{"formula": "MgZnS2", "sg": "P-4m2", "case": "+2% biaxial strain in the (001) plane, other dimensions held", "xc": "r²SCAN", "elastic strain energy [meV per atom]": 7.101, "mean in-plane stress σ_∥ (positive = tensile) [GPa]": 2.679}
{"formula": "As2O2Se", "sg": "I4/mmm, no. 139", "xc": "SevenNet-0 (machine-learned potential)", "G_VRH [GPa]": 30.06, "Young's modulus (Voigt–Reuss–Hill average) [GPa]": 81.18, "C11 [GPa]": 157.2, "C12 [GPa]": 140.7, "C13 [GPa]": 33.21, "C33 [GPa]": 128.7}
{"formula": "Hg2Zn5STe6", "sg": "R3m", "xc": "HSE", "computed band-gap energy [eV]": 0.5}
{"formula": "BiAuOSe", "sg": "Cmme, no. 67", "xc": "HSE", "enthalpy of formation [eV/atom]": -0.6}
{"formula": "WMo3Se4Te4", "sg": "P3m1, no. 156", "xc": "HISS", "computed minimum vertical band gap [eV]": 0.681}
{"formula": "In2H2O2SeS", "sg": "Pm, no. 6", "xc": "r²SCAN", "⟨d_NN⟩ for Se [Å]": 2.317, "⟨d_NN⟩ for S [Å]": 2.437}
{"formula": "PbHg2TeSSe", "sg": "P21", "xc": "HLE17", "computed band-gap energy [eV]": 1.6}
{"formula": "InGaBSb3", "sg": "Cm, no. 8", "xc": "HSE", "remark": "doubtful: it includes the strain energy of another functional's geometry", "enthalpy of formation [eV/atom]": 0.1}